rev-vdW-DF2 predicts that the bond-breaking step C<sub>2</sub>H<sub>4</sub>* → CH<sub>2</sub>CH* + H* on carbon-precovered iridium (111), 3.9 C nm⁻² (periodic surface cell of 1.03 square nanometres) (remark: this method missed its lab check on clean surfaces' barriers; the search may have missed a lower arrangement of the layer) has an activation barrier from the adsorbed reactant of 0.45 eV and an energy of the transition state less that on the clean surface, both relative to the gas of 0.42 eV.
B2GP-PLYP-D3(BJ)//ωB97X-D3(BJ) predicts that the gas-phase dissociative electron attachment e⁻ + SiH3(iPr-amd) → SiH2(iPr-amd) + H⁻ (iPr-amd: N,N'-diisopropylacetamidinato) (remark: not checked against measurements) has a thermochemical threshold energy at 0 K of 3.16 eV.
DFT-LDA gives zinc blende ZnO doped with 8.33% Ca on the cation sites (fully relaxed, single Zn<sub>44</sub>Ca<sub>4</sub>O<sub>48</sub> SQS) (remark: not checked against measurements) an energy relative to the wurtzite phase of 19.1 meV per formula unit.
ωB97M-V/SMD//B3LYP-D4 with 12 explicit outer waters and a learned potential's vibrations gives the aqueous conversion of [Sn(C3H4N2)(H2O)3]²⁺ (seesaw, singlet, ligand bound by 1 ring N, protonated at ring N) to [Sn(C3H4N2)(H2O)4]²⁺ (square pyramidal, singlet, ligand bound by 1 ring N, protonated at ring N) (balanced by liquid water; ligand, in any protonation state: pyrazole) (remark: not checked against measurements; unsure by about 10 kJ/mol) a standard Gibbs energy change at 25 °C of 9.0 kJ/mol.
HSE06 (relaxed in HSE06) gives the N_O defect in a-In-Zn-O (In/Zn = 2/1) (at the position of a host O atom formerly bound to In (2.04 Å), In (2.05 Å) and In (2.11 Å)) (remark: a learned potential made the glass; not checked against measurements, and a related check on crystals missed; one site in one model) a transition level below conduction band (0/-1) of 0.50 eV and a transition level above valence band (0/-1) of 1.49 eV.
HSE06 (partly with r2SCAN force constants) + T-matrix and Boltzmann transport gives As-site Sb (Sb<sub>As</sub>) in zinc-blende InAs (neutral point defects, number density 1·10²⁰ cm⁻³) (remark: the same calculation in r2SCAN missed its lab check) a mean phonon-defect scattering rate (0.5 THz) of 0.014 ns⁻¹, a mean phonon-defect scattering rate (1 THz) of 0.52 ns⁻¹, a mean phonon-defect scattering rate (1.5 THz) of 17 ns⁻¹ and a mean phonon-defect scattering rate (2 THz) of 11 ns⁻¹.
RPBE ΔSCF on r2SCAN+rVV10 geometries gives a C atom (in C8H13Pt; bonded to 3 H and Pt; C-Pt 2.07 Å) of reacted Pt(MeCp)Me3 (split into C8H13Pt (on Si) and CH3 (on Si)) on clean NiSi(010) (Pnma setting, b the shortest axis) (coverage 0.89 × 10¹⁴ cm⁻²) (remark: its lab check passed, but had no case like this; the thin slab distorts; the surface is metastable, as it has a lower form; other products may be lower) a core-level C 1s binding energy (from the Fermi level, calibrated to one measured line) of 283.99 eV.
transition-state theory on optB88-vdW//r2SCAN+rVV10 predicts that tetrakis(dimethylamido)molybdenum adsorbed on amorphous Si<sub>3</sub>N<sub>4</sub> film surface with NH<sub>2</sub> and NH site densities of 4.3 and 4.3 nm⁻², respectively (surface cell area 1.16 nm², p = 10 Pa) (remark: not checked against measurements; one patch of a glass that a learned potential made; the reference surface relaxed to a lower form; the slab has a lower form) has a log10 of the equilibrium fractional coverage by the intact molecule, ignoring reactions (250 °C) of -5.5.
HSE06 on r2SCAN+rVV10 geometries predicts that polar orthorhombic (Pca21) Hf0.5Zr0.5O2 with Mg on 3.12% of the cation sites and compensating vacancies on 1.56% of the O sites ((111) film at -3% biaxial strain, one quasi-random Zr16Hf15MgO63 cell, lowest unconstrained path found for polarization reversal in 32 formula units) (remark: not checked against measurements; the path passes a structure below both polar states) has a switching barrier of 13.8 meV per formula unit.
ωB97M-V//r2SCAN+rVV10 gives the reaction SiH2Cl* → SiH* + HCl(g) (elimination from an adsorbed fragment; the group's Cl leaves with one of its own H atoms) at the two atoms of one dimer (Si-SiH2Cl and Si-H) on otherwise H-covered Si(001)-2×1 (2.36 nm² cell) (remark: not checked against measurements) an activation barrier (from the start of the path) of 3.16 eV and a reverse barrier (from the adsorbed products) of 0.46 eV.
ωB97M-V/C-PCM//B3LYP-D4 predicts that acidic In–N hydrolysis (cluster: InCl<sub>2</sub>(H<sub>2</sub>O)-NH<sub>2</sub>, model for: InN, etchant: aq. H<sub>3</sub>O⁺) (1 M etchant, +3 explicit H2O, hydrolytic cleavage) (remark: this method missed its lab check; includes the metal's uptake of water; the metal may hold too few waters) has a Gibbs energy of the reactant complex relative to the separated reactants (25 °C) of -51.0 kJ/mol, a Gibbs energy of the transition state relative to the separated reactants (In-N breaks and H transfer, 25 °C) of 20.2 kJ/mol and a Gibbs energy of the product complex relative to the separated reactants (25 °C) of -22.3 kJ/mol.
PBE0-D3(BJ) predicts that gaseous CrI has a dipole moment of 5.55 D, a HOMO energy of -6.16 eV, a computed HOMO-LUMO gap of 3.31 eV, a zero-point energy of 1.5 kJ/mol, a standard entropy at 298 K of 270 J/(mol K) and a harmonic wavenumber of the strongest infrared band of 249 cm-1.
transition-state theory on ωB97M-V//r2SCAN+rVV10 predicts that Mo(CO)6 adsorbed on a full inhibitor layer of methanethiol (bound by MeSH + OH* → CH3S* + H2O; 4.5 per nm²), less one molecule per cell, on OH-terminated amorphous Al<sub>2</sub>O<sub>3</sub> (7.2 OH nm⁻²) (1.11 nm² periodic slab model) (remark: not checked against measurements; one patch of a glass that a learned potential made; the slab has a lower form; with estimated vibrations) has a Arrhenius activation energy of molecular desorption (250 °C) of 0.67 eV, a log10 of the rate constant of molecular desorption in s⁻¹ (150 °C) of 8.4, a log10 of the rate constant of molecular desorption in s⁻¹ (250 °C) of 9.9 and a log10 of the rate constant of molecular desorption in s⁻¹ (350 °C) of 11.0.
RPBE ΔSCF on r2SCAN+rVV10 geometries gives a Cl atom (bonded to Si, and to Ru of the surface; one of 2 alike) of intact adsorbed SiCl4 on clean (110) surface of RuAl (coverage 1.00 × 10¹⁴ cm⁻²) (remark: not checked against measurements; at best metastable, as a reacted form is lower) a core-level Cl 2p3/2 binding-energy shift (relative to Cl bonded to Si in gaseous SiCl4, after adding the adsorbate-free surface's work function) of -1.41 eV.
GGA-PBEsol gives cation-codoped polar orthorhombic HfO<sub>2</sub> containing La (6.25% of cation sites) and Ta (6.25% of cation sites) (fully relaxed (zero stress), one Hf<sub>28</sub>La<sub>2</sub>Ta<sub>2</sub>O<sub>64</sub> SQS realization, single ferroelectric domain, Voigt axes 1 ∥ long lattice vector and 3 ∥ P counted from fluorite) (remark: not checked against measurements) a piezoelectric constant d33 of -2.6 pm/V, a piezoelectric constant d31 of -3.5 pm/V, a piezoelectric constant d32 of -1.4 pm/V, a piezoelectric constant d15 of -2.8 pm/V, a piezoelectric constant d24 of 8.3 pm/V and a piezoelectric constant d33,f of a clamped film (along c) of -4.15 pm/V.
HISS gives missing O atom with H added, near the boundary of amorphous Al<sub>2</sub>O<sub>3</sub> on amorphous InGa<sub>3</sub>Zn<sub>2</sub>O<sub>8</sub> (0.4 Å into the a-Al<sub>2</sub>O<sub>3</sub> from interface 2) (remark: one site in one model; the passivant doesn't stay bonded at the defect; includes a wider rearrangement of the stack; the same calculation in HSE06 missed its lab check) a transition level above valence band of amorphous InGa3Zn2O8 (+3/+1) of 3.45 eV.
r2SCAN-D4//PBE0-D3(BJ) gives the gas-phase reaction ZnMe(OiPr) → ZnHMe + Me2CO (remark: not checked against measurements) a reaction enthalpy at 298 K of 93.2 kJ/mol.
harmonic transition-state theory on optB88-vdW//rev-vdW-DF2 predicts that the transformation of surface-bound Ti(NH<sub>2</sub>)Br<sub>4</sub> into surface-bound Ti(HBr)(NH)Br<sub>3</sub> on the nitrogen/titanium-terminated (100) face of TiN (remark: the same calculation in rev-vdW-DF2 missed its lab check on barriers) has a log10 of the forward rate constant in s⁻¹ (200 °C) of 0.9, a log10 of the forward rate constant in s⁻¹ (300 °C) of 3.2, a log10 of the forward rate constant in s⁻¹ (400 °C) of 4.8 and a log10 of the backward rate constant in s⁻¹ (300 °C) of 11.6.
PBEsol at r2SCAN's lattice predicts that a pair made of a H interstitial and a F interstitial (H<sub>i</sub>–F<sub>i</sub>) in m-ZrO<sub>2</sub> (charge 0, C1 symmetry, local vibrational mode: the 2nd highest of 2, a bend or wag of H across its bond to O) (remark: the structure may be metastable in r2SCAN) has a harmonic wavenumber of 882 cm-1.
HSE06 on r2SCAN geometries gives an O atom (bonded to 1 In and 2 Ga at 1.85 to 2.17 Å) in amorphous In-Ga oxide (In:Ga = 1:2) (defect-free, quenched sample 1) (remark: such values missed their lab check; a learned potential made the glass) a quadrupole coupling C_Q of ¹⁷O of 6.42 MHz.
scalar-relativistic MP2 predicts that a free pair of neutral hydrogen and manganese atoms (unrestricted formalism, lowest electronic state obtained) (remark: less sure, as one determinant describes the pair poorly; unlike r2SCAN's) has a net number of unpaired spins (1.3 Å apart) of 6.
r2SCAN + Landauer transport gives Ru at the Σ13 (510)[001] symmetric tilt grain boundary in bcc Mo (substituting for Mo, 3.95 solute atoms per nm²) (remark: this method missed its lab check on pure metals' clean boundaries; may not be converged) a specific resistance added to the clean boundary's of 0.093 fΩ m², a specific resistance of 0.682 fΩ m², a mean electron reflection probability of 45.7 % and a Landauer conductance per area of 0.6707 ×10¹⁵ S/m².
r2SCAN+rVV10 gives SiH<sub>3</sub>Cl adsorbate on the clean (0001) surface of cobalt (coverage 1.19 per nm², reacted: split into SiH2Cl (on Co) and H (on Co), 1 Si-H bond opened) a nonlocal dispersion term of the adsorption energy of -0.35 eV.
HSE06 (relaxed in HSE06) predicts that the self-trapped-hole peroxide state (q = +2) in a-In-Ga-Zn-O with In:Ga:Zn = 5:1:6 (remark: a learned potential made the glass; not checked against measurements, and a related check on crystals missed) has a standard deviation over sites at the top of the valence band of the effective correlation energy U of 0.25 eV.